{"compound": "the gas-phase reaction W(CO)5(thf) → W(CO)5 + THF", "system": "thf: tetrahydrofuran", "method": "PBE0-D3(BJ)", "remark": "this method missed its lab check", "bond dissociation enthalpy at 298 K [kJ/mol]": 117.4, "reaction entropy at 298 K and 1 bar [J/(mol K)]": 164}